Calculated properties

Calculations on monoclinic Gd2Zn2Cu (space group C2/m) with vdW-DF-cx+U yield a total magnetic moment per atom of 3.02 μB per atom.
With PBEsol+SOC, we obtain for elpasolite Cs2NaSmCl6 (at p = 4 GPa) a total magnetic moment per atom of 0.50 μB per atom.
With PBEsol, we obtain for monoclinic Mn3Pt5 (space group P2/m) (biaxially strained by +0.5% in the (001) plane) a total magnetic moment per atom of 0.00 μB per atom.
Calculations on hexagonal GdSH (space group P-6m2) with PBEsol yield a total magnetic moment per atom of 2.33 μB per atom.
Calculations on tetragonal SmFe2C2 (space group I4/mmm) (biaxially strained by +3% in the (100) plane, cell otherwise fixed) with r2SCAN yield a total magnetic moment per atom of 1.01 μB per atom.
Calculations on orthorhombic Lu2TiNbO7 (space group Cmcm) with PBEsol yield a total magnetic moment per atom of 0.09 μB per atom.
Calculations on tetragonal Sc4TiCd5 (space group P4/mmm) with PBEsol yield a total magnetic moment per atom of 0.07 μB per atom.
Calculations on TaRuNi4 (space group F-43m) with LAK yield a total magnetic moment per atom of 0.43 μB per atom.